RP Sr5Ti4O13, (001) film clamped to the lattice of LaNiO3, space group Ccce, the ideal Ruddlesden-Popper cell's axes a ≤ b, single domain at 0 K and fixed strain by DFT (PBEsol) (remark: the same calculation in r2SCAN+rVV10 missed its lab check) → out-of-plane εr between E = −1 and +1 MV/cm 83.8, change in out-of-plane polarization from 0 to 1 MV/cm 7.33 μC cm⁻², energy stored per unit volume at a through-thickness field of 1 MV/cm 3.56 J/cm³
Ruddlesden-Popper Sr5Ti4O13 with 1 La for Sr and 1 Na for Sr in 2 formula units, lowest arrangement found, stress-free, space group P1, the ideal Ruddlesden-Popper cell's axes a ≤ b, single domain at 0 K and fixed strain by DFT (PBEsol) (remark: the same calculation in r2SCAN+rVV10 missed its lab check; functionals disagree on whether it's polar; the cell is polar, so this may be a frozen ferroelectric's response; its symmetry isn't settled) → a-axis large-signal dielectric constant κ for a ±1 MV/cm field swing 153, electric-field-induced polarisation at 1 MV/cm along the stiffer of the ±a directions 12.58 μC cm⁻², energy storage density (ESD) at 1 MV/cm in the stiffer of the ±a directions 4.61 J/cm³, induced polarization along the a axis at 1 MV/cm for the softer field polarity 14.36 μC cm⁻², energy storage density at 1 MV/cm along the a axis, in the softer sense 4.52 J/cm³